Simulation summary

CoNi(10-10) surface (R-3m), film 4.2 angstroms in thickness by MEAM (force field) → surface energy 1.95 J/m²
K<sub>2</sub>MgCl<sub>4</sub> (I4/mmm) by PBE+D3(BJ) (remark: doubtful: it includes the strain energy of another functional's geometry) → formation energy -2.07 eV per atom
epsilon-Cu<sub>3</sub>Sn(100) surface (Pmmn), film 4.3 angstroms in thickness by LDA → density of states within about 0.2 eV of the Fermi level 0.524 states/eV per atom
GeBi<sub>2</sub>Te<sub>4</sub> (R3m), sheet, 2L by PBE (remark: doubtful) → work function 4.27 eV
InAlS<sub>3</sub> (Cm), sheet, layer number N = 1 by revPBE+D3(BJ) (remark: doubtful) → electron affinity 5.02 eV
GeSiO4 (C2221) by MACE-MPA-0 (machine-learned potential) → formation energy -2.39 eV per atom
HfZrC<sub>2</sub> (R-3m), O dopant on a C site, 1 out of 14 by AM05 → density of states within about 0.4 eV of the Fermi level 0.159 states/eV per atom
Li3Sb (Fm-3m), (110) surface, 18.5 Å film by HSEsol → electron affinity 2.85 eV; vs lab value: Li3Sb (hexagonal, P63/mmc): electron affinity = 2.9 eV (n-type)
CdCl<sub>2</sub> (R-3m), sheet, 3L by PBEsol+D3 → ionization energy 7.86 eV
In<sub>3</sub>P<sub>2</sub>As(100) surface (I-4m2), film 8.5 angstroms in thickness by PBE → ionization energy 5.08 eV
CSi4 (C2/m), (010) surface, 5.2 Å film by PBEsol → mean distance to the nearest neighbour 1.960 Å, distance between the film's outermost nuclei 4.538 Å, shortest distance between two atoms 1.360 Å
Hg<sub>5</sub>SSe<sub>4</sub>(11-20) surface (R3m), film 8.6 angstroms in thickness by WC → ionization energy 5.30 eV
MoReS<sub>4</sub> (C2/m), sheet, 5L by PBE+D3(BJ) → calculated band gap 0.00 eV
InGaAlSb<sub>3</sub>(11-20) surface (P3m1), film 6.7 angstroms in thickness by PBE → surface energy 0.44 J/m²
IrAsI (P3m1), sheet, 2 layers by PBE+D3(BJ) (remark: doubtful) → height between the outermost atoms 8.280 Å
WMo<sub>2</sub>S<sub>3</sub>Se<sub>3</sub> (Cm), sheet, layer number N = 1 by LDA (remark: doubtful) → electron affinity 3.55 eV
TiO<sub>2</sub> (Fd-3m), neutral O vacancy, 24-atom simulation cell, O-rich chemical potentials by PBE → formation energy 6.05 eV
ordered In$_{0.25}$Ga$_{0.25}$Al$_{0.5}$N (I$\bar{4}$, #82), (100) slab, 9.2 Å film by HSE06@PBE → electron affinity 4.11 eV
Li<sub>2</sub>MnN<sub>2</sub> (P-3m1), O dopant on a N site, 1 out of 18 by PBEsol → net spin moment of the cell 26 μB, largest spin moment on one atom 2.410 μB
MgZnO<sub>2</sub>(11-20) surface (R3m), film 4.9 angstroms in thickness by PET-OMAD-S (machine-learned potential) → surface energy 1.27 J/m²
Y2Ni2SiTe (R3m), (11-20) surface, 8.6 Å film by LDA → surface energy 1.48 J/m²
Ta2Ga3 (P4/m) by PET-OMat-S (machine-learned potential) (remark: without LO-TO splitting) → highest zone-center phonon 231 cm⁻¹
SnSi<sub>3</sub>C<sub>2</sub>Ge<sub>2</sub>(11-20) surface (P3m1), film 9.1 angstroms in thickness by PBE → ionization energy 4.41 eV
Ag(11-20) surface (R-3m), film 4.3 angstroms in thickness by EAM (force field) → surface energy 1.10 J/m²; vs lab value: Ag (phase not stated): mean surface energy = 1.12 J/m² (at melting point)